Computed values

At the hybrid DFT (HSE06) level, an interstitial N atom (N(i)) in α-tin(II) oxide shows a shortest N–Sn separation, defect charge -1 of 1.97 Å.